| Formula | Space group | Theory | Result |
|---|---|---|---|
| n = 3 Ruddlesden–Popper Sr4Ti3O10 | - | DFT (r2SCAN) | splitting between the top two valence bands at the VBM 0.02 eV; minimum splitting between the top two valence bands near the VBM 0.00 eV; depth of the highest opposite-spin valence state below the valence band maximum 0.00 eV |
| Pb3TeSe2 | P-3m1 | DFT (r2SCAN) | splitting between the top two valence bands at the VBM 0.92 eV |
| Bi2O2Se | I4/mmm | DFT (r2SCAN) | splitting between the top two valence bands at the VBM 0.19 eV |
| Ba2HfO4 | #139 | a calculation of effective masses (r2SCAN on HSE06's structure, without spin-orbit coupling) | splitting between the top two valence bands at the VBM 0.53 eV |
| InAl2N3 | #36 | a calculation of effective masses (r2SCAN on HSE06's structure, without spin-orbit coupling) | splitting between the top two valence bands at the VBM 0.07 eV |
| Ba3In2O5F2 | #139 | DFT (r2SCAN) | splitting between the top two valence bands at the VBM 0.00 eV; minimum splitting between the top two valence bands near the VBM 0.00 eV; depth of the highest opposite-spin valence state below the valence band maximum 0.00 eV |
| Sr2Bi2Te5 | #164 | DFT (r2SCAN) | splitting between the top two valence bands at the VBM 0.79 eV |
| Li2CdSiO4 | #31 | a calculation of effective masses (r2SCAN on HSE06's structure, without spin-orbit coupling) | splitting between the top two valence bands at the VBM 0.00 eV |
| betaII-Li2ZnSiO4 | - | a calculation of effective masses (r2SCAN on HSE06's structure, without spin-orbit coupling) | splitting between the top two valence bands at the VBM 0.36 eV |
| wurtzite-stannite Cu2ZnGeS4 | #31 | a calculation of effective masses (r2SCAN on HSE06+D3's structure, without spin-orbit coupling) | splitting between the top two valence bands at the VBM 0.22 eV |
| HgAl2Se2 | #166 | DFT (r2SCAN) | splitting between the top two valence bands at the VBM 1.28 eV |
| PbB4O7 | #31 | a calculation of effective masses (r2SCAN on HSE06's structure, without spin-orbit coupling) | splitting between the top two valence bands at the VBM 0.38 eV |